Calculated properties

According to MS1, AsCLa3 in Pm-3m has a near-Fermi-level density of states (DOS, window half-width ≈ 0.2 eV) of 0.689 states/eV per atom.
At the DFT-PBEsol level, Cd3Mg2Se2Te3 in Imm2 (at 2 GPa) (remark: doubtful) shows a static relative permittivity of 9.5.
According to DFT-PBEsol, Fe2Si3Sn in I4mm has a magnetization M of 0.04 μ_B/atom.
At the r2SCAN+rVV10+SOC level, Br8CaRa2Sr in C2/m shows a calculated lowest direct bandgap of 4.734 eV.